Computed values

Q: What does rev-vdW-DF2 give for N3Cl [Cmc21]?
A: The electron effective mass is 1.58 electron masses.

Q: What does DFT-r2SCAN give for InGa3Al4N2As6 [Cm]?
A: The electron effective mass is 0.15 electron masses.

Q: What does DFT-PBEsol give for LiAcFeH$_{6}$ [P3m1] (uniaxial [0001] strain of -1.5%, laterally clamped)?
A: The electron effective mass is 0.83 electron masses.

Task: estimate the DFT-PBEsol result for Y$_{2}$CuAgSe$_{4}$ [Pm] (remark: doubtful).
Answer: electron effective mass 0.67 electron masses

Task: estimate the DFT (LDA) result for Ag$_{2}$CaSiSSe$_{3}$ [Cm].
Answer: electron effective mass 0.18 electron masses

Task: estimate the DFT-PBEsol result for BeTe [F-43m] (+2.4% uniaxial strain along [110]).
Answer: electron effective mass 0.35 electron masses

Task: estimate the DFT-HSE06 result for In$_{2}$HfBr$_{2}$I$_{4}$ [C2/m] (-1.5% (100) biaxial strain) (remark: doubtful).
Answer: electron effective mass 1.02 electron masses

Task: estimate the DFT-PBEsol result for AuIn$_{5}$S$_{4}$Se$_{4}$ [P-42m] (remark: doubtful: the gap is so narrow that the bands may be inverted).
Answer: electron effective mass 0.07 electron masses